Calculated properties

According to r2SCAN meta-GGA, Li<sub>2</sub>NaP<sub>2</sub> (I4/mmm) has a highest zone-centre vibrational wavenumber excluding the longitudinal-optical (LO) shift of 517 cm-1, a wavenumber of the softest optical phonon of 159 cm-1 and a root-mean-square vibrational frequency of 286 cm-1.

At the r2SCAN meta-GGA level, Hf2Ni (I4/mcm) shows a transport spin polarisation P<sub>t</sub> (negative for minority spin) of 0.0 %.

According to r2SCAN meta-GGA, CuMo<sub>2</sub>B<sub>3</sub> (P-6m2) has a ρ<sub>calc</sub> of 8.09 g/cm^3, an E<sub>hull</sub> (compound itself excluded from the hull) of 310 meV per atom, a cohesive energy E<sub>c</sub> of 5.71 eV atom⁻¹ and a total DOS at the Fermi energy of 0.36 per eV per atom.

According to r2SCAN meta-GGA, YBiP<sub>2</sub>O<sub>8</sub> (I-4m2) has a ρ<sub>calc</sub> of 5.39 g/cm^3, an E<sub>hull</sub> (compound itself excluded from the hull) of 22 meV per atom and a cohesive energy E<sub>c</sub> of 5.66 eV atom⁻¹.